DFT results

crystal & case & theory & remark & ¹⁷O quadrupolar coupling constant C_Q [MHz] \\
\hline
InGaZnO$_{4}$ (amorphous, low density, 5.24 g/cm³) & O atom (bonded to 3 In at 2.07 to 2.15 Å), defect-free, quenched sample 6 & r2SCAN with semicore states & such values missed their lab check; a learned potential made the glass & 4.71 \\